At the DFT (PBEsol) level, YRh3Si2 (space group P6/mmm, #191) shows a calculated VBM–CBM gap of 0.00 eV.
According to HSE06 hybrid DFT, Ca2Ni4AgBi3 (space group P-4m2) (on the lattice of Ca2Ni4AgSb3) has a calculated VBM–CBM gap of 0.00 eV.
At the HSE06 hybrid DFT level, Fe3Co2 (space group C2/c, #15) shows a calculated VBM–CBM gap of 0.00 eV.
According to N12-SX, PbSnTe2 (space group P4/mmm, #123) has a calculated VBM–CBM gap of 0.39 eV.